crystal & space group & system & functional & DOS near E$_{F}$ (about ±0.2 eV) [states/eV per atom] \\
\hline
MoPt3Pd3 & P63/m & (0001) surface, 6.7 Å film & hybrid DFT (HSE06) & 0.360 \\
CaZnPb & P6$_{3}$mc & (11-20) surface, d$_{slab}$ = 11.8 Å & r2SCAN-L & 0.185 \\